{"compound": "Co3PtNi3", "space_group": "P63/m", "system": "(0001) surface, 4.1 Å film", "method": "r2SCAN meta-GGA", "magnetic moment per atom [μB per atom]": 1.24}
{"compound": "CrCo4", "space_group": "C2/m", "system": "neutral H interstitial, 30-atom cell", "method": "r2SCAN meta-GGA", "remark": "doubtful: the cells may be in different spin or electronic states, so their differences needn't come from the stated change", "maximum host-atom displacement Δr_max [angstrom]": 0.056}